{"formula": "parallel bilayer of Sb2Te3 in AbCaB BcAbC stacking", "case": "sites lettered from the bottom, anions in capitals", "xc": "HSE06-D3(BJ) on r2SCAN+rVV10 geometries", "remark": "not checked against measurements; sensitive to the layer spacing, which this method didn't relax", "energy relative to AbCaB CaBcA stacking [meV per unit cell]": 252.90}